| Compound | System | Method | Remark | Ru 3d5/2 core-level binding energy (CLBE, Fermi-level reference, aligned to one measured peak) [eV] | Ru 3d5/2 binding energy shift relative to the substrate peak [eV] |
|---|---|---|---|---|---|
| (2×2)-O/Ru(0001) (0.25 ML, hcp hollow) | surface Ru atom (bonded to H and 9 Ru, and to Si of the adsorbate; 1.1 Å below the adsorbate-free surface's top heavy atom) beside reacted SiH3(NEt2) (split into C4H11NSi (on O and Ru) and 2 × H (on Ru)), 0.99 nm⁻² coverage | PBEsol ΔSCF on r2SCAN+rVV10 geometries | its lab check passed, but had no case like this; other products may be lower | 279.65 | -0.35 |